Nb₁₂ZnSn₃ (Pmmm) was studied in r2SCAN, where its unscreened Drude plasma energy equals 3.01 eV, its lowest unscreened intraband plasma energy over electric-field directions equals 2.95 eV, its position of the lowest plasmon resonance equals 18.85 eV, its localized surface plasmon resonance quality factor −ε1/ε2 at 633 nm equals 0.06, its opaque-surface solar absorptance α_sol equals 38 % and its daylight transmission at 10 nm thickness equals 19 %.
Ca₃Y₅S₈ (R3̄m) was studied in r2SCAN, where its elastic tensor component C11 equals 153 GPa, its elastic tensor component C12 equals 40.8 GPa, its elastic tensor component C13 equals 58.3 GPa, its elastic tensor component C33 equals 135 GPa, its elastic tensor component C44 equals 72.4 GPa and its elastic tensor component C14 equals -24.2 GPa.